Calculated properties

[DFT-HSE06] Bi2InSbTe6, nanosheet (remark: doubtful): ionisation energy = 5.34 eV
[DFT-PBE] Cd3Hg2S4Se (11-20) (No. 160), 8.5 Å thick film: surface energy per unit area = 0.24 J/m2
[WC] SnPb3S2Se2, sheet (remark: doubtful): electron affinity = 3.18 eV
[DFT-PBE] orthorhombic IrSi: N(E) within ~0.2 eV of EF = 0.402 states/eV per atom
[DFT-PBEsol] In7Bi (No. 187), neutral In vacancy (site 2 of 3), 24 atoms per supercell: mean radial shift ⟨Δr⟩ of the defect's first neighbours (negative if inward) = -0.060 Å, maximum host-atom displacement = 0.126 Å
[PET-OMat-S (machine-learned potential)] Rh2CoNiTi4 (P4/mmm): bulk modulus B0 = 168 GPa
[DFT-PBEsol] Al6P4SbAs (Cm): a = 6.876 Å, unit-cell edge length b = 11.91 Å, unit-cell parameter c = 6.875 Å, theoretical density = 3.017 g/cm³, mean nearest-neighbor separation = 2.397 Å, β angle of the conventional unit cell = 109.4 deg
[TPSS] GeSi13 (No. 160) (remark: doubtful: it includes the strain energy of another functional's geometry): E_f = 0.00 eV atom⁻¹
[DFT-r2SCAN] Ta3Nb2C5 (No. 12), neutral antisite Ta on the Nb sublattice, 30-site supercell, all Δμ = 0 relative to the elemental phases (remark: doubtful: it includes the strain energy of another functional's geometry): defect formation energy = -0.03 eV
[DFT-PBE] CoSn2 (101) (No. 140), 10.4 Å thick film: mean nearest-neighbor separation = 2.638 Å, film thickness measured between the outermost atomic centers = 9.032 Å, shortest nearest-neighbor distance = 2.554 Å
[PBE+D3(BJ)] In3Sr (P63/mmc), (0001) surface, 10.0 Å film: vacuum work function = 3.09 eV
[DFT-r2SCAN] Co (Fm-3m), (110) surface, 6.2 Å film: vacuum work function = 4.60 eV; vs lab value: Co (fcc, Fm-3m): work function 5 eV
[PET-OMAD-S+D3(BJ) (machine-learned potential)] Cd5HgS3Se3 (No. 6): E_f = -0.50 eV atom⁻¹
[SCAN] In2AlP2As (11-20) (No. 156), 6.1 Å thick film: electron affinity = 4.74 eV
[WC] hexagonal Laves phase ScOs2: N(E) within ~0.4 eV of EF = 0.902 states/eV per atom
[DFT-PBEsol] Li2ScAg2 (No. 12): a = 9.041 Å, unit-cell edge length b = 4.086 Å, unit-cell parameter c = 6.287 Å, theoretical density = 5.461 g/cm³, mean nearest-neighbor separation = 2.702 Å, β angle of the conventional unit cell = 134.0 deg